Computed values

According to HSE, Mo₂RhCo intermetallic (space group P4/mmm) has an E_form of 0.14 eV atom⁻¹.
According to HSE, Au3PdIn (space group P3m1) (remark: doubtful: it includes the strain energy of another functional's geometry) has an E_form of -0.13 eV atom⁻¹.